LAK ΔSCF on r²SCAN geometries predicts that a Ga atom (neighbours O at 1.84, 1.87, 1.92, 2.07 and 2.09 Å; nearest metal Ga at 3.08 Å; 2.52 Å from the defect) at interstitial H (charge +1; as a hydroxyl; nearest metals Ga at 2.4 Å, Ga at 2.5 Å, Ga at 2.5 Å, Ga at 2.6 Å and Zn at 2.8 Å) in amorphous InGaZnO4 of low density (5.24 g/cm³) (remark: not checked against measurements; a learned potential made the glass; without the cell's charged background, about 0.2 eV higher per unit of positive charge) has a gallium 2p core-level binding energy minus its mean value in the film without defects of 0.67 eV.